trigonal barium calcium nitride (BaCa₂N₂) (space group P-3m1) was studied in r2SCAN, where its theoretical density equals 4.08 g/cm3, its energy above the lowest-energy combination of other phases equals 73 meV/atom and its cohesive energy (E_coh) equals 3.92 eV atom⁻¹. CsV2F6 (space group Imma) was studied in r2SCAN+rVV10, where its theoretical density equals 4.10 g/cm3, its energy above the lowest-energy combination of other phases equals -38 meV/atom, its cohesive energy (E_coh) equals 5.06 eV atom⁻¹ and its N(EF) equals 0.21 per eV per atom. Within PBEsol, tetragonal La₄ThP₃S₂ (space group I4/mmm) is found to have a theoretical density of 6.20 g/cm3 and a N(EF) of 0.40 per eV per atom. Within r2SCAN, K2CoMnS4 (space group Fddd) is found to have a theoretical density of 2.72 g/cm3, an energy above the lowest-energy combination of other phases of 13 meV/atom and a cohesive energy (E_coh) of 3.69 eV atom⁻¹. As measured, Cs2TeCl6 (Fm-3m) has a density of 3.49 g/cm³ (K2PtCl6 type, 298 K, pycnometry in toluene). vacancy-ordered double perovskite Cs2TeCl6 (space group Fm-3m) was studied in PBE, where its theoretical density equals 3.15 g/cm3, its energy above the lowest-energy combination of other phases equals -107 meV/atom and its cohesive energy (E_coh) equals 2.75 eV atom⁻¹. triclinic actinium nickel iodide (Ac₆NiI₁₀) (space group P-1) was studied in r2SCAN+rVV10, where its theoretical density equals 5.83 g/cm3, its energy above the lowest-energy combination of other phases equals 40 meV/atom and its cohesive energy (E_coh) equals 3.95 eV atom⁻¹. PbLuO2F (space group Pnma) was studied in r2SCAN+rVV10, where its theoretical density equals 8.12 g/cm3 and its cohesive energy (E_coh) equals 5.75 eV atom⁻¹. Within PBE, orthorhombic vanadium rhenium boride (V₅Re₂B₈) (space group Immm) is found to have a theoretical density of 8.72 g/cm3, an energy above the lowest-energy combination of other phases of 14 meV/atom and a N(EF) of 0.41 per eV per atom. In experiments on BaIBr (Pnma), the density is 5.2 g/cm³ (single crystal, Eu-doped). Within PBE, orthorhombic BaIBr (space group Pnma) is found to have a theoretical density of 4.95 g/cm3, an energy above the lowest-energy combination of other phases of -18 meV/atom and a cohesive energy (E_coh) of 3.59 eV atom⁻¹. rhombohedral Zr₂CoAl₃ intermetallic (space group R-3m) was studied in r2SCAN, where its theoretical density equals 5.34 g/cm3, its energy above the lowest-energy combination of other phases equals 15 meV/atom, its cohesive energy (E_coh) equals 5.03 eV atom⁻¹ and its N(EF) equals 0.54 per eV per atom. Within r2SCAN, trigonal SrZnSbH (space group P3m1) is found to have a theoretical density of 5.36 g/cm3, an energy above the lowest-energy combination of other phases of -86 meV/atom and a cohesive energy (E_coh) of 2.79 eV atom⁻¹. tetragonal rubidium sodium copper chloride (Rb₂NaCuCl₆) (space group I4/mmm) (spin-unpolarized) was studied in r2SCAN+rVV10, where its theoretical density equals 3.04 g/cm3 and its cohesive energy (E_coh) equals 3.07 eV atom⁻¹. NiOsSi (space group P-62m) was studied in r2SCAN, where its theoretical density equals 12.40 g/cm3, its energy above the lowest-energy combination of other phases equals 217 meV/atom, its cohesive energy (E_coh) equals 5.99 eV atom⁻¹ and its N(EF) equals 0.75 per eV per atom. KCuHfSe3 (space group P21/m) was studied in r2SCAN+rVV10, where its theoretical density equals 5.90 g/cm3, its energy above the lowest-energy combination of other phases equals -26 meV/atom and its cohesive energy (E_coh) equals 4.60 eV atom⁻¹. tetragonal gadolinium niobium oxide (GdNbO₄) (space group I4₁/a) was studied in r2SCAN+rVV10, where its theoretical density equals 6.88 g/cm3, its energy above the lowest-energy combination of other phases equals -113 meV/atom and its cohesive energy (E_coh) equals 7.21 eV atom⁻¹. In experiments on NaCrS2 (caswellsilverite, R-3m), the density is 3.3 g/cm³ (calculated from cell, X-ray). Within PBE, rhombohedral sodium chromium sulfide (NaCrS₂) (space group R3m) is found to have a theoretical density of 3.18 g/cm3, an energy above the lowest-energy combination of other phases of 15 meV/atom and a cohesive energy (E_coh) of 3.78 eV atom⁻¹. monoclinic calcium iron chloride (CaFe₂Cl₆) (space group C2/m) was studied in r2SCAN+U+rVV10, where its theoretical density equals 2.85 g/cm3 and its energy above the lowest-energy combination of other phases equals 26 meV/atom. Experimentally, MgGeO3 (ilmenite, R-3) has a density of 4.97 g/cm³. Within r2SCAN, LiNbO3-type MgGeO₃ is found to have a theoretical density of 5.09 g/cm3, an energy above the lowest-energy combination of other phases of 79 meV/atom and a cohesive energy (E_coh) of 5.09 eV atom⁻¹. Co2BeGe2 (space group I4/mmm) was studied in r2SCAN, where its theoretical density equals 7.62 g/cm3, its energy above the lowest-energy combination of other phases equals 269 meV/atom, its cohesive energy (E_coh) equals 4.08 eV atom⁻¹ and its N(EF) equals 0.16 per eV per atom. In the lab, CsNO2 (cubic, Pm-3m) shows a density of 3.5 g/cm³. Within r2SCAN+rVV10, trigonal CsNO₂ (space group P3₁21) is found to have a theoretical density of 3.73 g/cm3, an energy above the lowest-energy combination of other phases of 29 meV/atom and a cohesive energy (E_coh) of 3.84 eV atom⁻¹. trigonal PdSb₂O₆ (space group P-31m) was studied in r2SCAN, where its theoretical density equals 6.69 g/cm3 and its cohesive energy (E_coh) equals 4.13 eV atom⁻¹. Within r2SCAN, Cs2RbHgF5 (space group Amm2) is found to have a theoretical density of 5.17 g/cm3 and a cohesive energy (E_coh) of 3.26 eV atom⁻¹. orthorhombic lithium copper iron oxide (Li₃CuFe₄O₁₂) (space group Immm) was studied in r2SCAN, where its theoretical density equals 4.67 g/cm3, its energy above the lowest-energy combination of other phases equals 87 meV/atom, its cohesive energy (E_coh) equals 4.45 eV atom⁻¹ and its N(EF) equals 0.16 per eV per atom. Within r2SCAN+rVV10, AgF4 (space group Fdd2) is found to have a theoretical density of 4.74 g/cm3 and a cohesive energy (E_coh) of 2.26 eV atom⁻¹. Within r2SCAN, cubic niobium carbide (Nb₂C₃) (space group I-43d) is found to have a theoretical density of 7.18 g/cm3, an energy above the lowest-energy combination of other phases of 632 meV/atom, a cohesive energy (E_coh) of 7.02 eV atom⁻¹ and a N(EF) of 0.56 per eV per atom. In experiments on Cr2UO6 (phase not stated), the density is 7.31 g/cm³ (calculated from X-ray cell, powder X-ray diffraction). Within r2SCAN+U, trigonal chromium uranium oxide (Cr₂UO₆) (space group P-31m) is found to have a theoretical density of 7.25 g/cm3 and an energy above the lowest-energy combination of other phases of -17 meV/atom. Within r2SCAN+U, tetragonal potassium cobalt oxide (K₅Co₃O₈) (space group I-4) is found to have a theoretical density of 2.98 g/cm3 and an energy above the lowest-energy combination of other phases of 85 meV/atom. Within r2SCAN, CaV2O6 (space group C2/m) is found to have a theoretical density of 3.57 g/cm3 and a cohesive energy (E_coh) of 5.97 eV atom⁻¹. Within PBE, cubic lithium aluminum boride (Li₂AlB) (space group F-43m) is found to have a theoretical density of 2.00 g/cm3, an energy above the lowest-energy combination of other phases of 279 meV/atom and a cohesive energy (E_coh) of 3.15 eV atom⁻¹. rhombohedral Nb₂PSe₂ (space group R-3m) was studied in PBE, where its theoretical density equals 5.53 g/cm3, its energy above the lowest-energy combination of other phases equals 92 meV/atom, its cohesive energy (E_coh) equals 5.38 eV atom⁻¹ and its N(EF) equals 0.58 per eV per atom. Rh3CdPb2 (space group P6/mmm) was studied in r2SCAN, where its theoretical density equals 11.28 g/cm3, its cohesive energy (E_coh) equals 3.96 eV atom⁻¹ and its N(EF) equals 0.66 per eV per atom. hexagonal barium tantalum molybdenum oxide (Ba₂TaMoO₆) (space group P6₃/mmc) (spin-unpolarized) was studied in r2SCAN, where its theoretical density equals 7.80 g/cm3, its cohesive energy (E_coh) equals 6.37 eV atom⁻¹ and its N(EF) equals 0.481 per eV per atom.